DFT results

compound & symmetry & system & method & lattice energy in HSE06+TS [kJ/mol] \\
\hline
GeI3 & R-3 & scheme: MBD-FI, parts: molecules & HSE06+TS (on r2SCAN+rVV10's structures) & 106.4 \\